Simulation summary

Compound; Symmetry; System; Functional; Remark; Result
ordered PbTe0.5Se0.5; #123; -; hybrid DFT (HSE06); doubtful: it includes the strain energy of another functional's geometry; energy of mixing ΔE_mix (reference states: PbTe and PbSe, both in space group Fm-3m) 32.78 meV atom⁻¹
ZnPS3; #12; two-dimensional (2D) nanosheet, 2-layer stack; PBEsol+D3(BJ); -; electron affinity χ 3.94 eV
Pt3Ni2Y; #65; -; DFT-LDA; -; magnetization M 0.00 μ_B/atom
ZnSiN2; #156; neutral N vacancy (VN) (next to 1 Si), -0.75% biaxial strain in the (0001) plane of the ordered structure, 36-atom supercell; DFT (PBEsol); -; "total spin moment ms of the cell 0.999 Bohr magnetons; largest on-site spin moment 0.145 Bohr magnetons"